Simulation summary

crystal, symmetry, system, method, calculated band gap [eV]
BiGaO3, Pcca, -, mBEEF, 2.33
Ba₂YS₃, -, "(10-10)-oriented film, about 14 Å thick (on the ordered crystal's own axes), with Pb for the outermost Ba", hybrid DFT (HSE06), 0.00
YScTa₂O₈, P2, -, evGW@r2SCAN, 6.89
La3NPBi, P21/m, "(010) surface, 8.6 Å film", DFT (PBEsol), 0.59
Ni₅SnSe₂, I4/mmm, -, HSEsol, 0.00
RaPtBr₃Cl₃, Cm, -, DFT (r2SCAN), 1.38
RhPt (110) surface, I4₁/amd, 8.2 Å film, HSE12s, 0.00
Ti₆TaIn₅ (010) surface, Cmmm, 6.6 Å film, hybrid DFT (HSE06), 0.00
RhMn₃Te₈, R-3m, -, hybrid DFT (HSE06), 0.00
AlB2P2As, C2, -, DFT-LDA, 0.53
La₂PtPd₂ (001) surface, Immm, 12.1 Å film, DFT (PBEsol), 0.00
Mn₂Ga₅ (100) surface, P4/mbm, 13.0 Å film, hybrid DFT (HSE06), 0.00